Compound; Method; Remark; log10(k1/s⁻¹), forward step, T = 200 °C; log10(k1/s⁻¹), forward step, T = 300 °C; log10(k1/s⁻¹), forward step, T = 400 °C; log10 of the reverse rate constant in s⁻¹ at 300 °C, per site at unit coverages; log10 of the reactive uptake coefficient per gas-surface collision at T = 300 °C
Cl-transfer step from adsorbed BCl3 to the Rh(100) surface, BCl3* → BCl2* + Cl*; harmonic transition-state theory on rev-vdW-DF2; this method missed its lab check on barriers; 12.5; 12.5; 12.6; 3.3; 0.0